Calculated properties

Task: estimate the DFT-r2SCAN result for PdNiAu6 (I4/mmm).
Answer: bulk modulus 162 GPa

Q: What does HSE12s give for Fe substituting for Ti (site 1 of 2) in HfTi2NbN4 (P4mm) (1 in 8)?
A: The largest spin moment on one atom is 3.479 μB.

Task: estimate the vdW-DF3-opt2 result for triclinic Ca₁₀N₄Se₃S (P1).
Answer: electron effective mass 0.30 electron masses

Task: estimate the DFT-r2SCAN result for the triclinic NaBH₃(110) surface (P1̄) (11.2 Å film).
Answer: calculated band gap 4.83 eV

Q: What does DFT-HSE06 give for the point defect P_Te in rhombohedral CaGeTe₂ (R3̄m) (1 in 14) (remark: doubtful: it includes the strain energy of another functional's geometry)?
A: The substitution energy is 1.63 eV.

Q: What does optB88-vdW give for a neutral B vacancy in HgB2C8N8 (P-3m1) (38-atom cell)?
A: The net spin moment of the cell is 1 μB and the largest spin moment on one atom is 0.905 μB.

Q: What does DFT-r2SCAN give for the point defect Au_Cu in tetragonal Sc₄AgCu (P4/mmm) (1 in 4)?
A: The spin polarisation near the Fermi level is 15.85 % and the largest spin moment on one atom is 0.561 μB.

Task: estimate the DFT-HSE06 result for the point defect Mn_Ti (14-fold site) in hexagonal Ti₆CoGa₂ (P6̄2m) (16.7% Mn) (remark: doubtful: a missing or small moment may come from starting with too little spin, or none).
Answer: density of states within about 0.4 eV of the Fermi level 0.611 states/eV per atom

Q: What does DFT-PBEsol give for the point defect Se_W (site 2 of 2) in monoclinic tungsten trioxide (P2₁/c) (1 in 8) (remark: doubtful: the cell isn't fully relaxed)?
A: The substitution energy is 8.49 eV.

Q: What does DFT-r2SCAN give for the tetragonal Nb₃Pd₂(101) surface (I4/mmm) (11.0 Å film)?
A: The mean distance to the nearest neighbour is 2.726 Å, the distance between the film's outermost nuclei is 10.48 Å and the shortest distance between two atoms is 2.615 Å.

Task: estimate the DFT-HSE06 result for tetragonal Ni₂InSnBi₂ (P4₂/mcm).
Answer: formation energy -0.06 eV per atom

Task: estimate the SevenNet-0 (machine-learned potential) result for Cd8S3O2SeTe2 (Pmm2).
Answer: highest zone-centre vibration of the computed cell 333.4 cm⁻¹